HSE06 on r2SCAN+rVV10 geometries run on Pca2_1 HfO₂ (011) slab in vacuum (8 cation layers), polarization axis c, +3% applied biaxial strain, adsorbate-free, faces identified by their as-cleaved polarity (remark: not checked against measurements) finished: relative energy of the identically strained bulk counterpart (unstrained monoclinic P21/c bulk taken as zero) = 132.7 meV per cation